First-principles data

At the r2SCAN level, the neutral Au vacancy in B2 MgAu [No. 221] (Mg-rich limit, 32-atom supercell) shows a defect formation energy of -0.16 eV.
At the PBEsol level, the (010) surface of Ir3Rh [C2/m] (6.8 Å film) shows an electron work function of 4.79 eV.
According to PBE, the (112̄0) surface plane of lithium niobite (LiNbO₂) (7.2 Å thick layer) (remark: doubtful: it includes the strain energy of another functional's geometry) has a specific surface energy of 2.23 J/m^2.
At the PBE level, a neutral S-on-Te antisite (site 2 of 2) in Zn4SSeTe2 [P3m1] (32-atom cell) shows a mean radial shift ⟨Δr⟩ of the defect's first neighbours (negative if inward) of -0.202 angstrom and a maximum host-atom displacement Δr_max of 0.222 angstrom.
At the PBE level, a P substitutional on Se (next to 4 Ga and 2 In) in InGaSe₂ [No. 123] (1 out of 16) shows a length of lattice vector a of 4.092 angstrom, a c lattice constant of 5.650 angstrom, an average distance from the dopant site to its 6 nearest neighbors of 2.689 angstrom and a volume change per atom of -0.719 %.
At the SCAN level, an In substitutional on Sn (next to 2 Pb and 2 Sn) in Sn₂PbSi [No. 25] (with 25% indium) shows a DOS near EF (about ±0.4 eV) of 0.245 states/eV per atom.
According to PBEsol, GaAlNAs [R3m] has a length of lattice vector a of 3.570 angstrom and a c lattice constant of 17.95 angstrom.
According to LDA, a neutral Sc vacancy in ScNbB2 [Pmc21] (32-atom cell, from the pure elements) (remark: doubtful: it includes the strain energy of another functional's geometry) has a defect formation energy of 5.03 eV.